{"compound": "monoclinic MoTaNb2W4", "space_group": "C2/m", "method": "PET-OMat-S (machine-learned potential)", "isotropic shear modulus μ (Hill approximation) [GPa]": 85.17, "E_VRH [GPa]": 228.9, "Poisson's ratio from the Hill-averaged bulk and shear moduli": 0.344, "vL (polycrystal) [km/s]": 4.918, "isotropic aggregate VS [km/s]": 2.398, "Debye temperature derived from elastic moduli [K]": 313.2}
{"compound": "CaWO4", "space_group": "I41/a", "experimental value": "shear modulus 37.4 GPa (scheelite, single crystal, 298 K, isotropic average), Young's modulus 96 GPa, C11 143.87 GPa (single crystal), C12 61 GPa (scheelite, single crystal, 298 K), C13 41 GPa (scheelite, single crystal, 298 K), C33 128 GPa (single crystal, 293 K)", "method": "MACE-MPA-0 (machine-learned potential)", "isotropic shear modulus μ (Hill approximation) [GPa]": 12.74, "E_VRH [GPa]": 36.01, "elastic constant C11 [GPa]": 122.0, "elastic constant C12 [GPa]": 59.81, "elastic constant C13 [GPa]": 40.28, "elastic constant C33 [GPa]": 103.2}
{"compound": "tetragonal LaPdPtGe2", "space_group": "I-4m2", "method": "MACE-MPA-0 (machine-learned potential)", "isotropic shear modulus μ (Hill approximation) [GPa]": 31.15, "E_VRH [GPa]": 84.48, "elastic constant C11 [GPa]": 147.1, "elastic constant C12 [GPa]": 47.90, "elastic constant C13 [GPa]": 91.23, "elastic constant C33 [GPa]": 137.8}
{"compound": "rhombohedral Nb2GaAl3", "space_group": "R-3m", "method": "r2SCAN", "isotropic shear modulus μ (Hill approximation) [GPa]": 95.53, "E_VRH [GPa]": 236.7, "elastic constant C11 [GPa]": 272.6, "elastic constant C12 [GPa]": 87.82, "elastic constant C13 [GPa]": 84.95, "elastic constant C33 [GPa]": 299.0}
{"compound": "orthorhombic Hf2Co2Zn", "space_group": "Immm", "method": "SevenNet-l3i5 (machine-learned potential)", "isotropic shear modulus μ (Hill approximation) [GPa]": 34.85, "E_VRH [GPa]": 97.42, "Poisson's ratio from the Hill-averaged bulk and shear moduli": 0.398, "vL (polycrystal) [km/s]": 4.227, "isotropic aggregate VS [km/s]": 1.742, "Debye temperature derived from elastic moduli [K]": 234.8}
{"compound": "tetragonal Ru3Mo3Ni2", "space_group": "P4mm", "system": "at the lattice parameters of W3Mo3Ni2", "method": "MACE-MPA-0 (machine-learned potential)", "isotropic shear modulus μ (Hill approximation) [GPa]": 84.77, "E_VRH [GPa]": 222.0, "elastic constant C11 [GPa]": 277.8, "elastic constant C12 [GPa]": 149.8, "elastic constant C13 [GPa]": 151.6, "elastic constant C33 [GPa]": 285.8}
{"compound": "hexagonal yttrium monoselenide", "space_group": "P6_3mc", "method": "SevenNet-l3i5 (machine-learned potential)", "remark": "doubtful: it relaxed to a cell whose proportions differ from the given one's by over 8%", "isotropic shear modulus μ (Hill approximation) [GPa]": 10.34, "E_VRH [GPa]": 29.08, "E − E_rocksalt [meV/atom]": 458.9, "Poisson's ratio from the Hill-averaged bulk and shear moduli": 0.407, "vL (polycrystal) [km/s]": 3.849, "isotropic aggregate VS [km/s]": 1.525}
{"compound": "stannite Cu2CdSiTe4", "method": "PET-MAD-S 1.6 (machine-learned potential)", "isotropic shear modulus μ (Hill approximation) [GPa]": 21.96, "E_VRH [GPa]": 57.80, "elastic constant C11 [GPa]": 71.81, "elastic constant C12 [GPa]": 45.14, "elastic constant C13 [GPa]": 42.84, "elastic constant C33 [GPa]": 66.92}
{"compound": "cubic Ba2UNiO6", "space_group": "Fm-3m", "method": "MACE-MPA-0 (machine-learned potential)", "isotropic shear modulus μ (Hill approximation) [GPa]": 51.53, "E_VRH [GPa]": 133.4, "Poisson's ratio from the Hill-averaged bulk and shear moduli": 0.294, "vL (polycrystal) [km/s]": 4.904, "isotropic aggregate VS [km/s]": 2.650, "Debye temperature derived from elastic moduli [K]": 356.2}
{"compound": "monoclinic Au2Ag3", "space_group": "P2/m", "method": "EAM (force field)", "isotropic shear modulus μ (Hill approximation) [GPa]": 33.51, "E_VRH [GPa]": 92.15, "E − E(R-3m) [meV/atom]": 5.14, "Poisson's ratio from the Hill-averaged bulk and shear moduli": 0.375, "vL (polycrystal) [km/s]": 3.440, "isotropic aggregate VS [km/s]": 1.537}
{"compound": "trigonal K2AgCoCl6", "space_group": "P-3m1", "method": "PET-OMat-S (machine-learned potential)", "isotropic shear modulus μ (Hill approximation) [GPa]": 4.30, "E_VRH [GPa]": 11.48, "elastic constant C11 [GPa]": 21.54, "elastic constant C12 [GPa]": 8.41, "elastic constant C13 [GPa]": 3.10, "elastic constant C33 [GPa]": 32.46}
{"compound": "cubic ZnMg3S4", "space_group": "P-43m", "method": "PBEsol", "isotropic shear modulus μ (Hill approximation) [GPa]": 14.71, "E_VRH [GPa]": 37.39, "elastic constant C11 [GPa]": 48.79, "elastic constant C12 [GPa]": 16.44, "elastic constant C44 [GPa]": 13.81}
{"compound": "monoclinic Na2LaScTe4", "space_group": "P2/m", "system": "at the lattice parameters of Na2YScTe4", "method": "PET-OMat-S (machine-learned potential)", "isotropic shear modulus μ (Hill approximation) [GPa]": 18.16, "E_VRH [GPa]": 46.67, "Poisson's ratio from the Hill-averaged bulk and shear moduli": 0.285, "vL (polycrystal) [km/s]": 3.479, "isotropic aggregate VS [km/s]": 1.908, "Debye temperature derived from elastic moduli [K]": 202.1}
{"compound": "tetragonal InAu2Sb", "space_group": "P4/mmm", "method": "SevenNet-l3i5 (machine-learned potential)", "isotropic shear modulus μ (Hill approximation) [GPa]": 10.16, "E_VRH [GPa]": 29.15, "elastic constant C11 [GPa]": 87.88, "elastic constant C12 [GPa]": 77.92, "elastic constant C13 [GPa]": 57.54, "elastic constant C33 [GPa]": 101.9}
{"compound": "rhombohedral Nb3Co2Mo2", "space_group": "R-3m", "method": "PET-OMat-S (machine-learned potential)", "isotropic shear modulus μ (Hill approximation) [GPa]": 56.89, "E_VRH [GPa]": 153.9, "elastic constant C11 [GPa]": 243.1, "elastic constant C12 [GPa]": 128.4, "elastic constant C13 [GPa]": 134.4, "elastic constant C33 [GPa]": 290.1}
{"compound": "tetragonal Ti2Fe2Rh2ZnAl", "space_group": "P-4m2", "method": "PET-OMat-S (machine-learned potential)", "isotropic shear modulus μ (Hill approximation) [GPa]": 87.46, "E_VRH [GPa]": 225.6, "elastic constant C11 [GPa]": 297.9, "elastic constant C12 [GPa]": 112.3, "elastic constant C13 [GPa]": 125.2, "elastic constant C33 [GPa]": 285.2}